DFT results

monoclinic Cs$_{3}$TmO$_{3}$ (C2/m, no. 12) was studied in r2SCAN (remark: 4f moments left out), where its net magnetic moment equals 0.0 μB/atom. Within PBE, orthorhombic SrZnSb$_{2}$ (Pnma, no. 62) is found to have a net magnetic moment of 0.0 μB/atom. Within r2SCAN, tetragonal RhIn$_{2}$ (P4/mmm, no. 123) is found to have a net magnetic moment of 0.0 μB/atom. α-ThCl$_{4}$ was studied in r²SCAN+rVV10, where its net magnetic moment equals 0.0 μB/atom. orthorhombic ordered BaHf$_{0.5}$Zr$_{0.5}$Te$_{3}$ (Pmc2$_{1}$, no. 26) was studied in r²SCAN+rVV10, where its net magnetic moment equals 0.0 μB/atom. Zn3MnTe4 (P-43m) was studied in r²SCAN+rVV10, where its net magnetic moment equals 0.0 μB/atom. hexagonal BaRhO$_{3}$ (P6$_{3}$/mmc, no. 194) was studied in PBE, where its net magnetic moment equals 0.0 μB/atom. ilmenite-type TiSnO$_{3}$ was studied in r²SCANh, where its net magnetic moment equals 0.0 μB/atom. orthorhombic TiFe$_{6}$Al$_{6}$ (Immm, no. 71) was studied in r2SCAN, where its net magnetic moment equals 0.9 μB/atom. orthorhombic Sc$_{3}$Os$_{3}$Cu$_{2}$Be (Imm2, no. 44) was studied in r2SCAN, where its net magnetic moment equals 0.0 μB/atom. Within r²SCAN+U, tetragonal RbCuMnI$_{4}$ (I$\bar{4}$, no. 82) is found to have a net magnetic moment of 0.0 μB/atom. Within r²SCAN+U, rhombohedral CoGeO$_{3}$ (R$\bar{3}$, no. 148) is found to have a net magnetic moment of 0.0 μB/atom. Within PBE+D3, orthorhombic Si(NH$_{3}$)H$_{3}$I (Pmn2$_{1}$, no. 31) is found to have a net magnetic moment of 0.0 μB/atom. Within HSEsol, hexagonal K$_{2}$GeF$_{6}$ (P6$_{3}$mc, no. 186) is found to have a net magnetic moment of 0.0 μB/atom. Within r²SCAN+U+rVV10, V3As2O9 (P4bm) (remark: the magnetic order is undecided) is found to have a net magnetic moment of 0.1 μB/atom. Within r2SCAN, monoclinic Mg$_{2}$SiS$_{4}$ (Pc, no. 7) is found to have a net magnetic moment of 0.0 μB/atom. Within r2SCAN, ScHf2TiN5 (Cm) is found to have a net magnetic moment of 0.0 μB/atom. cubic Nb$_{3}$W (Pm$\bar{3}$n, no. 223) was studied in PBE, where its net magnetic moment equals 0.0 μB/atom. Within r2SCAN, LiV2Cl6 (P-31c) is found to have a net magnetic moment of 0.6 μB/atom. Within r²SCAN+U, tetragonal Ba$_{2}$MnTaO$_{6}$ (I4/mmm, no. 139) is found to have a net magnetic moment of 0.0 μB/atom. scheelite-type YAsO$_{4}$ was studied in r2SCAN, where its net magnetic moment equals 0.0 μB/atom. Within r2SCAN, rhombohedral ZnMoN$_{2}$ (R3m, no. 160) is found to have a net magnetic moment of 0.0 μB/atom. NaNiRuO4 (Imma) was studied in r²SCAN+U, where its net magnetic moment equals 0.1 μB/atom. chalcopyrite AgGaS2 (I-42d) was studied in r2SCAN, where its net magnetic moment equals 0.0 μB/atom.